Simulation summary

Task: estimate the the study of doping limits (r2SCAN+rVV10, against HSE06's band edges) result for GeSb$_4$Se$_7$ in P$\bar{3}$m1, No. 164.
Answer: n-type doping limit below the conduction-band bottom 0.33 eV and p-type doping limit above the valence-band top 0.04 eV

Task: estimate the r²SCAN result for FeGe$_{53}$ in F$\bar{4}$3m, No. 216.
Answer: density 5.26 g/cm³, energy above competing phases 37 meV/atom, cohesive energy 3.86 eV/atom and states at Fermi level 0.07 per eV per atom